Task: estimate the HSEsol result for Sn$_2$TeS$_2$ (space group C2/m) (remark: doubtful: it includes the strain energy of another functional's geometry).
Answer: excess enthalpy over a mechanical mixture of P$\bar{3}$m1 Sn$_2$Te$_3$ and P$\bar{3}$m1 Sn$_2$S$_3$ 15.14 meV per atom